Simulation summary

H_i near the a-HfO2/1L-WSe2 interface, d = 6.7 Å from interface 2 into a-HfO2, bonding: 1 O (q = +1), 2 Hf (q = -1) by r2SCAN+rVV10 (remark: one site in one model; the same calculation in HSE06 missed its lab check) → transition level above valence band of monolayer WSe2 (+1/-1) 1.13 eV